formula & space group & case & theory & distance from Nb to its nearest atom (in the bulk, charge +1) [Å] & Löwdin charge of Nb (in the bulk, charge +1) [e] \\
\hline
silicon carbide & F-43m, No. 216 & substitutional Nb on the Si site at the Si-core 30° Shockley partial, Burgers vector 1/6⟨112⟩, line along ⟨110⟩, glide plane (111), core structure: glide set, with its core atoms paired along the line, one defect per 12.3 Å of line & DFT-r2SCAN & 2.02 & 1.21 \\